When hexagonal diamond Si (P63/mmc) is calculated with GFN1-xTB (tight binding), the total energy with respect to the I-43m structure is -104.1 meV/atom.
When In (I4/mmm) is calculated with PBE+D3 (remark: doubtful: it includes the strain energy of another functional's geometry), the total energy with respect to the I-43m structure is -13.19 meV/atom.